Computed values

1. MoSe<sub>2</sub>/MoSe<sub>2</sub>/WSe<sub>2</sub> trilayer (bottom to top) with AbA BaB AbA stacking, site order bottom to top, uppercase = anion, coherently strained layers: r2SCAN+rVV10 (remark: not checked against measurements) energy of the valence band top at the Gamma point measured from the vacuum level above -5.222 eV, layer-projected weight of the valence band maximum (VBM) on layer 1 from the bottom 14 %, layer-projected weight of the valence band maximum (VBM) on layer 2 from the bottom 54 %, layer-projected weight of the valence band maximum (VBM) on layer 3 from the bottom 33 %, CBM at 0.53 of Γ→K vs. vacuum (top surface) -4.024 eV, fraction of the CBM state localized on layer 1 from the bottom 38 %
2. Si-doped, O-deficient polar orthorhombic Pca2_1 HfO<sub>2</sub> with Si on 3.12% of cation sites and uncompensated vacancies on 1.56% of O sites, 0 GPa, one Hf<sub>31</sub>SiO<sub>63</sub> quasirandom supercell, spatially uniform +P to −P switching, tetragonal pathway: r2SCAN+rVV10 mean anion displacement relative to the cations 0.543 angstrom, average effective charge carried by an anion during switching -1.93 e
3. methylated amorphous SiO<sub>2</sub> as a model for SiOCH, with 2.8 Si–CH<sub>3</sub> nm⁻² and 1.4 OH nm⁻², reaction iPrOH → OiPr* + H* (by O-H scission, opening one of the surface's Si-O bonds; iPrOH = isopropanol), 1.45 nm² supercell, gas pressure 10 Pa: transition-state theory on ωB97M-V//r2SCAN+rVV10 (remark: r2SCAN+rVV10 missed its lab check on sticking probabilities; one patch of a glass that a learned potential made; the product can fall back, so it assumes a further step that takes 1 s; the slab may have a lower form; with estimated vibrations) log10 of net reaction events per site per second at 150 °C, disregarding competing reactions -12.7, log10 of net reaction events per site per second at 250 °C, disregarding competing reactions -13.0, log10 of net reaction events per site per second at 350 °C, disregarding competing reactions -13.3, log10 of net reaction events per site per second at 450 °C, disregarding competing reactions -13.4
4. amorphous oxide with a metal composition of In:Ga:Zn = 1:3:2, Ga atom (bonded to 4 O at 1.79 to 1.84 Å), defect-free, melt-quenched sample 5: HSE06 on r2SCAN geometries (remark: such values missed their lab check; a learned potential made the glass) C_Q(⁷¹Ga) 11.7 MHz
5. splitting of a free BHI2 molecule into neutral BI2 and H fragments: B2GP-PLYP-D3(BJ)//ωB97X-D3(BJ) (remark: not checked against measurements) bond strength (BDE, 0 K) 4.23 eV
6. amorphous oxide with a metal composition of In:Ga:Zn = 10:1:1, O atom (bonded to 4 In at 2.16 to 2.22 Å), defect-free, melt-quenched sample 4: r2SCAN with semicore states (remark: such values missed their lab check; a learned potential made the glass) ¹⁷O quadrupole coupling C_Q (eQV_zz/h) 2.38 MHz
7. third transition state in the aqueous cleavage of the Ge-H bond of GeH(GeH3)F-H (a cluster model of germanium) by OH⁻, 3 further explicit waters, etchant at 1 mol/L, associative path; at this point: H transfer: B3LYP-D4/C-PCM Ge–H(leaving group) distance 3.366 angstrom, absolute value of the imaginary frequency 754 cm^-1
8. amorphous In-Ga-Zn oxide (In:Ga:Zn = 3:2:1), O vacancy (charge +1; the missing O was bonded to 3 In; nearest metals In at 2.1 Å, In at 2.2 Å, In at 2.3 Å, Ga at 3.0 Å and Ga at 3.4 Å): HSE06 (remark: not checked against measurements; a learned potential made the glass; it may ionize in a larger cell) relative energy referenced to the average of the two adjacent charge states (if positive, not stable at any Fermi level) 1.00 eV
9. gaseous CrOBr2, name: dibromooxochromium: CCSD(T)//ωB97X-D3(BJ) (remark: not checked against measurements) vertical detachment energy of the anion 3.33 eV
10. amorphous In-Ga-Zn oxide (In:Ga:Zn = 3:1:2), O atom (bonded to 4 Zn; 3.00 Å from the defect) at interstitial H (charge -1; as a hydroxyl; nearest metals Zn at 2.4 Å, Zn at 2.4 Å, Zn at 2.5 Å, In at 2.8 Å and In at 2.9 Å): HSE06 on r2SCAN geometries (remark: such values missed their lab check; a learned potential made the glass; metals trap two of the electrons, and in HSE06 such forms are almost never as stable as charge +1) ¹⁷O quadrupole coupling C_Q (eQV_zz/h) -1.34 MHz
11. TiN(001)–amorphous HfO<sub>2</sub>–TiN(001) junction with O added at an areal density of 5.2 nm⁻², O atom (bonded to 2 Hf at 2.05 to 2.07 Å and 1 Ti at 2.13 Å; 2.4 Å from the defect's centre; 2.1 Å into the amorphous HfO2 from the electrode's outer plane) at interstitial O (1.5 Å into the amorphous HfO2 from the electrode's outer plane) in a stack: r2SCAN ΔSCF (remark: atoms' shifts narrowly missed their lab check; one small model of the interface; the stack has a lower, rebuilt form; includes a wider rearrangement of the stack; atoms move off their sites; the oxide's binding energies are probably too high) Fermi-level-referenced O 1s binding energy (calibrated with one measured line) 529.53 eV
12. the gas-phase protolysis Zn(CH3)2 + HI → Zn(CH3)I + CH4: ωB97M-V//ωB97X-D3(BJ) enthalpy of reaction at 298 K -173.5 kJ/mol, reaction free energy ΔG at 100 °C and 1 bar -168.1 kJ/mol, reaction free energy ΔG at 200 °C and 1 bar -166.6 kJ/mol, reaction free energy ΔG at 300 °C and 1 bar -164.8 kJ/mol, reaction free energy ΔG at 400 °C and 1 bar -162.9 kJ/mol
13. amorphous In-Ga oxide (In:Ga = 1:5), O atom (neighbours Ga at 1.84 Å (which has 4 O), Ga at 1.92 Å (6 O), In at 2.14 Å (6 O); 2.31 Å from the defect) at interstitial H (charge 0; as H on metal; nearest metals Ga at 2.2 Å, In at 2.8 Å, Ga at 2.8 Å, Ga at 3.0 Å and Ga at 3.1 Å): r2SCAN (remark: a learned potential made the glass; the structure isn't a minimum in HSE06; this form is never the stable one in HSE06) ¹⁷O isotropic hyperfine coupling constant -31.0 MHz, smallest-magnitude principal value of the ¹⁷O hyperfine tensor -21.0 MHz, principal ¹⁷O HFCC (middle in magnitude) -21.0 MHz, largest-magnitude principal value of the ¹⁷O hyperfine tensor -50.9 MHz
14. electron-induced dipolar dissociation of gaseous Si(O)HBr into H⁻ and SiOBr⁺: ωB97M-V//ωB97X-D3(BJ) (remark: not checked against measurements) reaction threshold energy from thermochemistry at 0 K 11.75 eV
15. Si<sub>0.5</sub>Ge<sub>0.5</sub>(100)(2×1) with one Cl per dimer atom, after Cl-to-F exchange of 6.5 Cl/nm², surface area of 1.23 nm² per cell: r2SCAN+rVV10 (remark: a rebuilt layer, which a real surface needn't reach; one random arrangement of the alloy; this method missed its lab check on level shifts) ΔE<sub>vac</sub> vs. the unmodified surface (referenced to the potential deep in the slab) -0.48 eV
16. Ag segregant at the Ta-terminated Cu(111)/WC-type TaN(0001) coincidence interface, solute occupying an Cu site 1.1 Å from the interface plane, one per 0.66 nm², surface cells matched 4:3, rotated by 30°, TaN strained -0.6% and -0.6%: r2SCAN (remark: not checked against measurements; an idealized interface, with no sites tried inside the TaN) segregation energy ΔE<sub>seg</sub> from a bulk Cu substitutional site (negative if bound) 0.25 eV
17. B2 PdAl (Pm-3m), r2SCAN structure: LAK + Boltzmann transport with a constant mean free path (remark: the same calculation in r2SCAN missed its lab check) low-field ordinary Hall constant at 295 K (positive if hole-like) 0.672 ×10⁻¹⁰ m³/C
18. InGaZnO<sub>4</sub> in the amorphous state, In atom (bonded to 5 O and 1 H; to 6 O without the defect; 2.34 Å from the defect) at an O vacancy holding one H (charge +1; as H on metal; the missing O was bonded to 3 In and 1 Zn; nearest metals Zn at 1.8 Å, In at 2.2 Å, In at 2.3 Å, In at 2.5 Å and Zn at 3.0 Å): HSE06 on r2SCAN geometries (remark: such values missed their lab check, which had only other elements; a learned potential made the glass) ¹¹⁵In quadrupole coupling C_Q (eQV_zz/h) -234 MHz
19. clean (110) surface of tungsten, C atom (in C2H5; bonded to 3 H and C, and to W of the surface; one of 2 alike) of reacted AlEt3 (split into C2H5Al (on W) and 2 × C2H5 (on W)), adsorbed at a surface density of 0.88 × 10¹⁴ per cm²: RPBE ΔSCF on r2SCAN+rVV10 geometries (remark: not checked against measurements; other products may be lower) core-level C 1s binding-energy shift (relative to C bonded to 3 H and C in gaseous AlEt3, after adding the adsorbate-free surface's work function) -0.30 eV
20. Zr2NiP (P21/m), r2SCAN structure, axes b < a < c: r2SCAN + Boltzmann transport with a constant mean free path (remark: not checked against measurements) transverse orbital magnetoresistance ratio averaged over three axes for field times mean free path of 100 T nm 1.5 %, transverse orbital magnetoresistance ratio averaged over three axes for field times mean free path of 1000 T nm 40 %, orbital Δρ<sub>∥</sub>/ρ<sub>0</sub> averaged over three axes at Bℓ = 100 T·nm 0.63 %, orbital Δρ<sub>∥</sub>/ρ<sub>0</sub> averaged over three axes at Bℓ = 1000 T·nm 16 %
21. nonpolar orthorhombic Pbcn polymorph of Hf<sub>0.5</sub>Zr<sub>0.5</sub>O<sub>2</sub>, Hf<sub>16</sub>Zr<sub>16</sub>O<sub>64</sub> SQS supercell, one configuration, matched to the polar phase's (001) plane at 0% biaxial strain, own lowest-energy orientation: LDA (remark: not checked against measurements) total energy difference with respect to the Pca2_1 ferroelectric film 155.1 meV per formula unit
22. gaseous Co(acac)(cod), acac: acetylacetonato, cod: 1,5-cyclooctadiene: PBE0-D3(BJ) (remark: a ground state's spin is unsure) permanent dipole moment 0.44 D, HOMO level -5.17 eV, calculated HOMO/LUMO gap, ΔE<sub>H</sub>-L 4.33 eV, vibrational zero-point energy 773.7 kJ/mol, entropy at 298 K and standard pressure 561 J/(mol K), strongest infrared absorption peak, harmonic wavenumber 1649 cm^-1
23. decomposition of surface-bound NHNH to 2 surface-bound NH fragments on the Ni(111) facet: harmonic transition-state theory on rev-vdW-DF2 (remark: this method missed its lab check on barriers) log₁₀ of the forward rate constant k<sub>f</sub> (s⁻¹) at 200 °C 8.8, log₁₀ of the forward rate constant k<sub>f</sub> (s⁻¹) at 300 °C 9.6, log₁₀ of the forward rate constant k<sub>f</sub> (s⁻¹) at 400 °C 10.1, log10 k<sub>b</sub> (s⁻¹ per site, unit coverages) at 300 °C -6.4, reactive sticking coefficient at 300 °C (log10) 0.0
24. Ir(111) with adsorbed SiF(CH<sub>3</sub>)<sub>2</sub>: rev-vdW-DF2 q<sub>ads</sub> (Bader) 0.44 e, work function change upon adsorption at one adsorbate per 1.03 nm² -0.25 eV, highest unscaled harmonic adsorbate frequency ω<sub>max</sub> 3003 cm^-1